Palladium incorporated on the carbon sublattice (Pd_C) in 4H-silicon carbide (P63mc) (4H polytype, hexagonal (h) C site, charge +2, no free-carrier scattering, 1e20 defects/cm³, 300 K, relaxation-time approximation) was studied in PBEsol (partly with r2SCAN force constants) + T-matrix and Boltzmann transport (remark: the same calculation in r2SCAN missed its lab check on dopants that give free carriers; the defect's scattering is probably a little low; from a small supercell, whose images affect the defect strongly), where its 50% accumulation frequency of the lattice thermal conductivity equals 5.1 THz and its phonon mean free path at 50% cumulative thermal conductivity equals 230 nm.
Pb on Al's site in α-Al2O3 (R-3c) (charge +1, no free-carrier scattering, 1e20 defects/cm³, 300 K, relaxation-time approximation) was studied in r2SCAN + T-matrix and Boltzmann transport (remark: this method missed its lab check on dopants that give free carriers; the defect's scattering is probably a little low; may not be converged in the phonon mesh), where its 50% accumulation frequency of the lattice thermal conductivity equals 5.6 THz and its phonon mean free path at 50% cumulative thermal conductivity equals 25 nm.